Q: What does vdW-DF3-opt1 give for WRu2Zn [Fm-3m] (at 5 GPa)?
A: The min. optical phonon freq. at Γ (imag. as negative) is 143.0 1/cm.